DFT results

Formula & Symmetry & Case & Theory & Remark & Result \\
\hline
HgSb2 & - & slab cut parallel to the (110) plane, ca. 10 Å thick, outermost antimony exchanged for bismuth & HSE06 & doubtful: this k-mesh is coarse for a metal & work function φ 4.11 eV \\
Nb6TaMo & Cmcm, No. 63 & - & LDA & - & computed E_gap 0.00 eV \\
NbFe2Pd & P4/mmm, No. 123 & neutral antisite Nb on the Pd sublattice (Nb_Pd), supercell of 32 atoms & PBEsol+DMFT & - & max. long-lived d moment (PM state) 1.179 μB; maximum short-time (τ = 0) d-shell moment 2.108 μB \\
(110) Fe2AlSi surface & P4/mmm, No. 123 & t_film = 15.7 Å & LDA & - & work function φ 4.93 eV \\
TiTaMoRu & F-43m, No. 216 & Hf atom occupying a Ta lattice site (Hf_Ta), 1 out of 8 & r²SCAN & - & substitutional energy 0.28 eV \\
Mg2Hg8SeS7Te2 & C2, No. 5 & - & r²SCAN & - & ρ_calc 6.703 g/cm³; mean nearest-neighbour distance 2.569 Å; unit cell dimension a 6.075 Å; unit cell dimension b 29.70 Å; c lattice constant 6.075 Å; conventional unit cell angle β 90.06 degrees \\
L21 NbRu2Al & - & Ag atom occupying a Nb lattice site (Ag_Nb), 1 out of 8 & r2SCAN+SOC & - & density of states N(E) averaged over approximately EF ± 0.4 eV 0.293 states/eV per atom \\
GeSi4C & Imm2, No. 44 & neutral C vacancy (V_C), supercell of 30 atoms & r²SCAN & - & average outward breathing displacement of the defect's nearest neighbours -0.057 Å; maximum atomic displacement in the host lattice 0.187 Å \\